- Mn7PdN2 (space group P4/mmm): HSE06 hybrid DFT (remark: not the ground state; doubtful) calculated band gap Eg 0.00 eV
- CdZn2SeTe2 (space group P3m1), +1.5% uniaxial strain along [11-20]: TASK calculated band gap Eg 1.36 eV
- YGaO3 (space group Pm-3m), with the lattice vectors of LaGaO3: vdW-DF-C09 calculated band gap Eg 2.65 eV
- ordered Cd0.125Hg0.375Mg0.5S0.25Se0.75 (space group Cm), +2% uniaxial deformation along [010], cell otherwise fixed: r2SCAN meta-GGA calculated band gap Eg 0.63 eV
- ZnWN2 (space group P6_3mc), under 20 GPa pressure: DFT-LDA calculated band gap Eg 0.00 eV
- NpPt2Ge2 (space group I4/mmm): HISS (remark: not the ground state; doubtful: it relaxed to a cell whose proportions differ from the given one's by over 8%) calculated band gap Eg 0.00 eV
- TiW6Al (space group P4/mmm): HSE06 hybrid DFT calculated band gap Eg 0.00 eV
- NbRu2Al3 (space group P4/mmm), under +3.38% shear between [001] and [100]: TPSS calculated band gap Eg 0.00 eV